First-principles data

According to DFT-r2SCAN, V4Sn3O16 (C2/m) (gap: HSE06, wavelength: 589, thickness: 500) has a calculated Kane energy at the minimum direct band gap of 0.00 eV.

According to r2SCAN+U+rVV10, the (1-10) surface of Cu(NO3)2 (P-1) has a surface energy per unit area of 0.1 J/m².

According to DFT-r2SCAN, UCs2O4 (I4/mmm) has a shear modulus μ of 24 GPa and a modulus of elasticity in tension of 62 GPa.

According to DFT-r2SCAN, Sr3Ge4Se (I4/mcm) has a formation energy per atom of -1.0 eV per atom.

According to r2SCAN+rVV10, VGaI2Br (Pnma) has an electron density-of-states effective mass of 1.64 m₀, a DOS effective mass md* for holes of 3.28 m₀, a minimum interband spacing to the next-higher band over near-edge electron states of 0.00 eV, a m*e along the lightest axis of 0.50 m₀, a maximum directional electron effective mass of 7.68 m₀ and an energy separation between the CBM and the opposite-spin conduction band edge of 0.00 eV.

According to r2SCAN+rVV10, PaLi2Cl6 (P-31c) (remark: the magnetic order is undecided) has a max. atomic moment of 0.93 μB, a magnetic polarization J of 0.05 T and an energy gain of the FM state over the most stable alternative spin configuration of 0.0 meV per magnetic atom.

Experiment gives NaSi3BO8 (P-1) a density of 2.77 g/cm³ (reedmergnerite, calculated from unit cell, X-ray). At the r2SCAN+rVV10 level, NaSi3BO8 (P-1) shows a density of 2.82 g/cm³, a decomposition energy (negative if stable) of 0 meV per atom and an E_coh per atom of 6.34 eV per atom.

According to DFT-r2SCAN, Co7Mg4Ge (Amm2) has an average volume per atom of 14 Å³ per atom.

According to r2SCAN+U, Cu3Ru4O12 (Im-3) has a shear modulus μ of 109 GPa and a modulus of elasticity in tension of 284 GPa.

According to DFT-HSE06, InCa2LiAs2Te (C2/m) has a calculated bandgap of 1.2 eV.

At the DFT-r2SCAN level, Ag2Yb2Nd (P4/mbm) (face: (0 0 1)) shows a {001} Wulff area fraction of 7 %.

According to DFT (LDA), Ti2C (P-3m1) (compare: mixture) has a volume in the local-density approximation of 12.59 Å³ per atom and a LDA formation energy of -0.653 eV per atom.

According to r2SCAN+rVV10, TaAcO4 (C2/c) has a magnetic moment per atom of 0.0 μB per atom.

At the DFT-r2SCAN level, MnCeSi (P4/nmm) shows a shear modulus μ of 48 GPa and a modulus of elasticity in tension of 115 GPa.

At the DFT-r2SCAN level, Tc24Ti22Sc4Ba (P4/mmm) shows a density of 7.30 g/cm³, a decomposition energy (negative if stable) of 28 meV per atom, an E_coh per atom of 5.78 eV per atom and a DOS at the Fermi level of 0.81 per eV per atom.

According to HSE06+D3, AgMn16O48Cl15 (Pm) has a calculated bandgap of 1.2 eV.